Q: What does r2SCAN give for GeTe in R3m (polar rhombohedral structure, in tension along [10-10], other stresses relaxed)?
A: The d(Ge–Te) of the most stretched bond at tensile strain ε = 0% is 2.817 Å, the d(Ge–Te) of the most stretched bond at tensile strain ε = 1% is 2.838 Å, the d(Ge–Te) of the most stretched bond at tensile strain ε = 1.75% is 2.863 Å and the d(Ge–Te) of the most stretched bond at tensile strain ε = 2.1% is 2.882 Å.